Compound  System  Theory  log10 of the forward rate constant in s⁻¹ at 200 °C  log10 of the forward rate constant in s⁻¹ at 300 °C  log10 of the forward rate constant in s⁻¹ at 400 °C  log10 of the reverse rate constant in s⁻¹ at 300 °C, per site at unit coverages
the reaction Rh(acac)(CO)* → Rh(acac)* + CO* on Rh(100)  acac: acetylacetonate  harmonic transition-state theory on RPBE//rev-vdW-DF2  7.8  8.7  9.4  9.8